Computed values

formula; space group; system; theory; remark; result
Ti diffusion along the Σ5 (001) twist grain boundary in bcc Mo; -; -; r2SCAN; this method missed its lab check; "E_m of the substitutional Ti–Mo vacancy pair along [310] 1.24 eV; E_m of the substitutional Ti–Mo vacancy pair along [-130] 1.24 eV; migration energy of the Ti interstitial or interstitialcy along [310] 1.32 eV; migration energy of the Ti interstitial or interstitialcy along [-130] 1.32 eV"
a-GaZnO (Ga:Zn = 2:1); -; "Zn atom (with a share of the trapped electrons; neighbours O at 1.97, 2.09 and 2.22 Å; nearest metal Zn at 2.39 Å; 3.76 Å from the defect) at interstitial H (charge -1; as a hydroxyl; nearest metals Ga at 2.4 Å, Zn at 2.5 Å, Zn at 3.1 Å, Ga at 3.1 Å and Zn at 3.2 Å)"; LAK ΔSCF on r2SCAN geometries; "not checked against measurements; a learned potential made the glass; it may ionize in a larger cell; metals trap two of the electrons; without the cell's charged background, about 0.2 eV higher per unit of positive charge"; Zn 2p core-level shift (CLS) from the mean Zn binding energy in the pristine film -0.30 eV
TiC (titanium monocarbide); Fm-3m, #225; Pd diffusing by the vacancy mechanism, substitutional on the C site, paired with V_C; r2SCAN; -; "Bader charge on Pd at the saddle point -0.78 e; transition-state palladium magnetic moment 0 μ_B; relaxation volume ΔV_rel at the transition state 19.7 Å3; shortest Pd–C separation in the transition-state geometry 2.15 Å; shortest Pd–Ti separation in the transition-state geometry 2.35 Å"
rhombohedral BaTiO3; R3m; Zn on Ba's site; HSE06; -; lowest stable defect charge state 0.00 e
hexagonal lanthanum(III) oxide; -; Bi_La center; G0W0@r2SCAN + r2SCAN relaxation energies; "spin-orbit coupling matters here, and is left out; r2SCAN misplaces the host's 4f levels; the host's gap may be too narrow; not converged with the cell's size; not checked against measurements"; (2-/4-) defect level above the top of the valence band 4.30 eV
regular Hf atom (as a self-trapping site) near the interface of amorphous HfO2 on amorphous In3GaZn2O8; -; 2.4 Å into the amorphous HfO2 from interface 1, at a site bonded to 6 O, Fermi level at the VBM of amorphous In3GaZn2O8; HSE06; "one site in one model; includes a wider rearrangement of the stack; not converged with the cell's size; not checked against measurements"; E_f(q = +2) relative to the neutral as-built site -0.93 eV
N substituting for O near the a-Al2O3/a-InGaZnO4 interface; -; 1.8 Å deep in the a-InGaZnO4 layer measured from interface 2, bonded to 2 In and 2 Zn; HSE06; "one site in one model; a metastable level; this method missed its lab check"; "(0/-1) charge transition level above the VBM of amorphous Al2O3 1.49 eV; (0/-1) charge transition level below the CBM of amorphous Al2O3 3.94 eV"
HNMe2 adsorbed on Ge(100)-(2×1), with one SH and one H on each dimer, and every SH on the same side of the row; -; coverage 0.78 per nm², reacted: C2H8N (with H from the surface, unbound); r2SCAN+rVV10; "not checked against measurements; other products may be lower"; reactive chemisorption energy, gas-phase reference (negative = exothermic) -0.84 eV
a free-standing (101) film of 8 cation layers cut from polar orthorhombic (Pca21) Hf0.5Zr0.5O2; -; polar axis c, Hf and Zr in alternate planes, with 1 × (O replaced by N on the positive face and H⁺ added on the negative face) per 37 Å² cell; HSE06 on r2SCAN+rVV10 geometries; "not checked against measurements; sensitive to the arrangement of H; the k-mesh can miss a band edge"; E_ea (positively polarised face) 2.24 eV
surface reaction CH3CH2CH2C_ads → CH3CH2CHC_ads + H_ads on single-crystal Rh(100); -; -; harmonic transition-state theory on optB88-vdW//rev-vdW-DF2; the same calculation in rev-vdW-DF2 missed its lab check on barriers; "log10(k_f/s⁻¹) at 200 °C 7.4; log10(k_f/s⁻¹) at 300 °C 8.5; log10(k_f/s⁻¹) at 400 °C 9.2; log10 of the reverse rate constant in s⁻¹ at 300 °C, per site at unit coverages 7.6"
the reaction acac* → CH3CCHC(CH3)O* + O* on Al/Ru-terminated RuAl(110); -; acac: acetylacetonate; r2SCAN+rVV10//rev-vdW-DF2; "the same calculation in rev-vdW-DF2 missed its lab check; the slab's lower magnetic state isn't used"; forward barrier E_a,fwd, referenced to the adsorbed reactant 0.58 eV
amorphous In-Ga oxide (In:Ga = 1:2); -; "O atom (bonded to 2 In and 1 Ga; 3.63 Å from the defect) at interstitial H (charge -1; as H on metal; nearest metals Ga at 1.6 Å, In at 1.9 Å, Ga at 2.9 Å, Ga at 3.3 Å and In at 3.6 Å)"; HSE06 on r2SCAN geometries; "such values missed their lab check; a learned potential made the glass; usually not the lowest form at this charge"; ¹⁷O quadrupole coupling constant (C_Q) 5.42 MHz
am-Ga2O3; -; "Ga atom (bonded to 4 O; 3.36 Å from the defect) at interstitial H (charge -1; as a hydroxyl; nearest metals Ga at 2.4 Å, Ga at 2.6 Å, Ga at 3.0 Å, Ga at 3.4 Å and Ga at 3.4 Å)"; LAK on r2SCAN geometries; "such values missed their lab check; a learned potential made the glass; metals trap two of the electrons; includes a lasting rearrangement of the glass"; ⁷¹Ga C_Q -10.6 MHz
reaction in which aqueous H2O2 retains its O–O bond while splitting the Sn–N bond of a Sn(OH)3-NHSn(OH)3 cluster mimicking an oxidized tin nitride surface; -; alternative path (not the lowest found) with the incoming ligand adding to the metal first, 3 extra explicit waters, 1 M etchant; ωB97M-V/SMD//B3LYP-D4; "this method missed its lab check; rough, as a constrained structure stands in for a saddle; the metal has fewer neighbors than in many solids, so may react far more easily than its film; the metal may hold too few waters; ωB97M-V's barriers on metals are below measured ones; forms with a further bridge, which can be much lower, were left out"; Gibbs free energy of activation ΔG‡ at 25 °C for the greatest climb from the reactants or any previously reached minimum 64.8 kJ/mol
amorphous In-Ga-Zn oxide (In:Ga:Zn = 5:1:6); -; hydroxyl's O at interstitial H (charge +1); r2SCAN with a full core hole; "such values missed their lab check; a learned potential made the glass; some sites aren't minima in HSE06; some sites include a lasting rearrangement of the glass"; "mean O K-edge onset energy of the 8 sites coordinated by 1 In and 2 Zn (at a cross section of 0.25 Mb, 1 eV broadening, aligned to the experimental ZnO peak) 533.40 eV; centre of gravity of the oxygen K-edge absorption spectrum over 528–548 eV, with 1 eV broadening and calibration to the measured peak of ZnO, averaged across 30 sites 539.24 eV; lowest of 30 site-resolved oxygen K-edge absorption centroids (taken from 528 to 548 eV, spectra broadened by 1 eV and calibrated to the experimental ZnO peak) 538.64 eV; centre of gravity of the oxygen K-edge X-ray absorption from 528 to 548 eV, with 1 eV broadening and the energy scale set by the measured ZnO peak, largest of 30 site values 539.67 eV; 1-standard-deviation spread in the center of gravity of the O K-edge absorption spectrum over 30 sites 0.25 eV; E_centroid (O K-edge XAS, 528–548 eV, 1 eV broadening, calibrated to expt. ZnO peak, avg. of the 11 sites bonded to 2 In + 1 Zn) 539.21 eV"
α-cristobalite SiO2(101) with a single-silanol surface concentration of 4.9 × 10¹⁴ cm⁻²; -; "reaction O-Si(SiCl3)(OH)2* + H2O → O-Si(OH)3* + SiHCl3 (co-reactant's ligand exchange; following O-H* + Si2Cl6 → O-Si(SiCl3)Cl2* + HCl and then O-Si(SiCl3)Cl2* + H2O → O-Si(SiCl3)Cl(OH)* + HCl and then O-Si(SiCl3)Cl(OH)* + H2O → O-Si(SiCl3)(OH)2* + HCl; the grafted Si is bonded to one O of the surface; SiCl3 = trichlorosilyl), A_cell = 1.63 nm²"; HSE06-D3(BJ)//r2SCAN+rVV10; -; "calculated thin-slab band gap including surface states before the reaction 6.90 eV; position of the slab's highest filled level on the vacuum scale prior to the reaction step -8.38 eV; lowest unoccupied eigenvalue of the slab prior to the step (E_vac = 0) -1.48 eV; calculated thin-slab band gap including surface states at the transition state 4.75 eV; calculated thin-slab band gap including surface states after the reaction and removal of any gaseous product 7.32 eV; ε_HOMO of the product slab relative to the vacuum level after removal of any volatile product -8.78 eV"
H_i defect in amorphous Sn-Zn oxide, cation ratio Sn:Zn = 1:1; -; mean value over the sites; DD-PBE0 + transition-state theory with r2SCAN prefactors; "a learned potential made the glass; not checked against measurements; in r2SCAN it would probably ionise first at some sites"; "log10(k/s⁻¹) of the lowest-barrier metal-to-metal H hop at 100 °C, q = -1 0.2; log10(k/s⁻¹) of the lowest-barrier metal-to-metal H hop at 250 °C, q = -1 3.9; log10(k/s⁻¹) of the lowest-barrier metal-to-metal H hop at 400 °C, q = -1 5.9"
amorphous Si40O70 cell representing SiOₓ at x = 1.75; -; one He atom, at one cell's bottleneck, in a ring of 8 Si and 8 O atoms, centred 2.39 Å from the nearest atom of the undisturbed glass, closest contact He to O 2.48 Å; r2SCAN+rVV10; "not checked against measurements; the glass is a bond-switching model"; "permeation barrier (highest point on the lowest-barrier path through the glass, relative to the free gas) 0.07 eV; overall diffusion barrier along the optimal minimum-energy path (MEP) through the glass, referenced to the lowest-energy site 0.12 eV; ZPVE contribution to the permeation energy barrier 0.03 eV"
clean ruthenium (0001) surface; -; ordered monolayer of the thiol C6HF5S (R-SH → RS* + ½ H2, R = pentafluorophenyl); optB88-vdW on rev-vdW-DF2 geometries; "not checked against measurements; a small difference, which magnifies errors; at one density or more, a ring has leant over, and binds through its carbons"; "differential reaction energy per molecule from 2.65 to 3.17 molecules/nm² (negative = favorable) -2.1 eV; differential reaction energy per molecule from 3.17 to 3.97 molecules/nm² (negative = favorable) -1.8 eV"
single extra Mg atom in B- and P-containing silicate glass (BPSG) with 3 B and 2 P per 14 Si; -; defect charge +2, E_F at mid-gap, mean over cells (lowest-energy site in each); HSE06 on r2SCAN geometries; "not checked against measurements; the glass is a bond-switching model"; solution energy (atomic Mg reference) -3.19 eV
layered hexagonal polymorph of Zn0.67Mg0.33O (kept unbuckled) with lithium on 8.33% of the metal sites and 4.17% of the oxygen sites vacant for charge balance; -; zero pressure, one Zn28Mg16Li4O46 SQS; HSE06 on r2SCAN+rVV10 geometries; this method missed its lab check; calculated band-gap energy (counting any defect levels) 2.70 eV
InP (indium(III) phosphide); F-43m, #216; Si substituting for P at the In core of a 90° Shockley partial, Burgers vector 1/6⟨112⟩, line along ⟨110⟩, glide plane (111), core structure: glide set, with the double-period reconstruction, one defect per 16.7 Å of line; HSE06 on r2SCAN geometries; "the same calculation in r2SCAN missed its lab check in Si; includes the potential of a charged line, which depends on the cell"; "binding energy to the dislocation (positive = attractive) at a Fermi level 0.82 eV above the VBM 0.80 eV; binding energy to the dislocation (positive = attractive) at a Fermi level 1.35 eV above the VBM 0.26 eV"
bare TiN(100); -; "Cl atom (in Cl4Ta; bonded to Ta, and to Ti of the surface; one of 4 alike) of the adsorbed product of the step TaCl5 → TaCl4* + Cl*, coverage 0.86 per nm²"; r2SCAN ΔSCF on r2SCAN+rVV10 geometries; "its lab check passed, but had no case like this; the product may have lower forms"; Cl 2p3/2 binding energy (referenced to the Fermi level, calibrated to one measured line) 199.50 eV
bare Pd(111) surface; -; "O atom (bonded to H and C; donating an H bond to O) of intact adsorbed hexafluoroacetylacetone (enol), θ = 0.95 nm⁻²"; PBEsol ΔSCF on r2SCAN+rVV10 geometries; its lab check passed, but had no case like this; O 1s binding energy (referenced to the Fermi level, calibrated to one measured line) 532.15 eV
a-InZnO (In:Zn = 1:5); -; "Zn atom (bonded to 4 O; 2.27 Å from the defect) at interstitial H (charge -1; as a hydroxyl; nearest metals Zn at 2.3 Å, Zn at 2.3 Å, Zn at 2.5 Å, Zn at 2.5 Å and In at 2.6 Å)"; r2SCAN; "not checked against measurements; a learned potential made the glass; it may ionize in a larger cell; metals trap two of the electrons, and in HSE06 such forms are almost never as stable as charge +1; without the cell's charged background, about 0.2 eV higher per unit of positive charge; with the core hole its sign may differ"; "Zn 1s binding energy shift without final-state effects, relative to the Zn average in the defect-free film 0.25 eV; defect-induced initial-state shift in the Zn 1s binding energy of the same atom 0.29 eV"
the gas-phase oxidative addition CoCl2 + N2H4 → Co(NH2)2Cl2; -; -; ωB97M-V//ωB97X-D3(BJ); "this method missed its lab check on transition metals' reaction enthalpies; a ground state's spin is unsure"; "molar reaction enthalpy Δ_rH at T = 298 K 63.5 kJ/mol; Δ_rG(100 °C, 1 bar) 108.1 kJ/mol; Δ_rG(200 °C, 1 bar) 119.8 kJ/mol; Δ_rG(300 °C, 1 bar) 131.0 kJ/mol; Δ_rG(400 °C, 1 bar) 141.9 kJ/mol"
protolytic elimination of HF from RuH2(O)F2 + H2 to form RuH3(O)F in the gas phase; -; -; ωB97M-V//ωB97X-D3(BJ); "this method missed its lab check on transition metals' reaction enthalpies; a species has a lower, rearranged form"; "molar reaction enthalpy Δ_rH at T = 298 K -44.5 kJ/mol; Δ_rG(100 °C, 1 bar) -53.1 kJ/mol; Δ_rG(200 °C, 1 bar) -55.0 kJ/mol; Δ_rG(300 °C, 1 bar) -56.8 kJ/mol; Δ_rG(400 °C, 1 bar) -58.4 kJ/mol"
methyl-terminated OSG (SiCOH) with Me/Si = 1.0 (Si22C22O33H66 cell); -; reaction Si-O + CH3OH → Si-OCH3 + H-O of one molecule with one Si-O bond, initial state with the molecule adjacent, one site selected for a low TS, site geometry: d(Si–O) = 1.63 Å, ∠Si–O–Si = 132°, neighbors: 3 O + 1 C (attacked Si), 2 Si (leaving O); r2SCAN+rVV10; the glass is a bond-switching model; "atoms-in-molecules (AIM) charge on the Si undergoing attack 3.15 e; Bader effective charge of the departing O atom -1.63 e; net atomic charge of the molecule's O from Bader analysis -1.20 e; atoms-in-molecules (AIM) net charge of the transferred hydrogen 0.64 e"
the aqueous oxidation of the Si-H bond of SiH3-H by H2O2 with HF; -; 3 further explicit waters, etchant at 1 mol/L, its parts already together, an alternative to the lowest path found, multistep oxidation; ωB97M-V/C-PCM//B3LYP-D4; this method missed its lab check; Gibbs free energy of activation ΔG‡ at 25 °C for the greatest climb from the reactants or any previously reached minimum 142.9 kJ/mol
a-InZnO (In:Zn = 1:1); -; "In atom (bonded to 6 O; 3.66 Å from the defect) at an O vacancy (charge 0; the missing O was bonded to 2 In and 2 Zn; nearest metals In at 1.7 Å, In at 2.0 Å, Zn at 2.1 Å, Zn at 2.5 Å and In at 3.6 Å)"; r2SCAN; "such values missed their lab check, which had only other elements; a learned potential made the glass"; "¹¹⁵In quadrupole coupling C_Q (eQV_zz/h) 27 MHz; quadrupolar asymmetry parameter η_Q 0.81"
HfO2(-111) (monoclinic, hydroxylated, terminal OH 2.3/nm², bridging OH 2.3/nm²); -; "band of the antisymmetric Si-Cl stretch of Cl bonded to Hf and Si (mixed with the antisymmetric Hf-O stretch of O bonded to three Hf and Si; antisymmetric Hf-O stretch of OH bonded to two Hf; one mode per cell) at the reacting site after the step O-H* + SiCl4 → O-SiCl3* + HCl, 1.3 nm² per periodic cell"; r2SCAN+rVV10; "such values missed their lab check in r2SCAN+rVV10; the product may have lower forms; less sure, as it couples to atoms that were held"; "band position (harmonic approximation) 433 cm⁻¹; ν̃_harm with H replaced by ²H 427 cm⁻¹"
non-crystalline In–Ga–Zn oxide with [In]:[Ga]:[Zn] = 1:1:2; -; "O atom (bonded to 2 In and 2 Zn; 2.61 Å from the defect) at an O vacancy holding one H (charge +1; as H on metal; the missing O was bonded to 1 In and 2 Zn; nearest metals Zn at 1.9 Å, Zn at 1.9 Å, In at 2.8 Å, Ga at 3.2 Å and Ga at 3.4 Å)"; LAK on r2SCAN geometries; "such values missed their lab check; a learned potential made the glass"; ¹⁷O quadrupole coupling constant (C_Q) 2.01 MHz